Simulation summary

## RbBeBr<sub>2</sub>Cl [Cmc2<sub>1</sub>, no. 36]
GGA-PBEsol results
electron effective mass: 0.39 mₑ

## CuIr3 [Cmmm], +2.4% uniaxial strain along [100]
TASK results
N(E) within ~0.2 eV of E<sub>F</sub>: 1.397 states/eV per atom
Fermi-surface average of v<sub>F</sub>: 3.417 10⁵ m/s

## AuCu<sub>3</sub>Li<sub>4</sub> [P4/mmm, no. 123]
r²SCAN results
N(E) within ~0.2 eV of E<sub>F</sub>: 0.272 states/eV per atom

## Sr<sub>2</sub>IrCuC [P4/mmm, no. 123]
MACE-MPA-0 (machine-learned potential) results
volume per atom: 23.6 Å³ per atom

## CsSiS<sub>3</sub> [P-1, no. 2]
PET-OMat-S+D3(BJ) (machine-learned potential) results
bulk modulus: 27 GPa

## KVOBr<sub>3</sub>Cl [P1, no. 1], -0.75% (001) biaxial strain
r²SCAN results
volume per atom: 26.6 Å³ per atom

## Pt<sub>4</sub>AuCu [P4/mmm, no. 123]
HSE12s results
calculated electronic band gap: 0.00 eV

## PbHg<sub>4</sub>Te<sub>3</sub>Se<sub>2</sub> [C2/m, no. 12]
PET-MAD-S 1.6 (machine-learned potential) results
formation energy: -0.16 eV/atom